Compound; Symmetry; System; Method; Remark; Substitution energy E_sub [eV]
ordered In0.5Ga0.5Sb; Pmc2_1, No. 26; Al replacing In (Al_In), 1 in 8; HSE06; doubtful: it includes the strain energy of another functional's geometry; -0.12